4H-SiC (P63mc) with Se on 1.56% of the Si sites (7.6×10²⁰ cm⁻³), periodic array of neutral dopants, site beside 4 C (quasi-cubic), at the undoped r2SCAN lattice, site symmetry 3m, no spin-orbit coupling | LAK on r2SCAN geometries (remark: not checked against measurements; another form is close in energy, and other methods may prefer it) | average energy of the Se p-derived conduction-band level, referenced to the valence band maximum: 3.31 eV | bottom of the Se p level in the conduction band (above the valence band edge): 3.16 eV | maximum energy of the Se p level in the conduction band, relative to the valence band maximum: 3.47 eV | filling of the Se p level in the conduction band: 0.0 % | share on Se of the Se p level in the conduction band: 29 %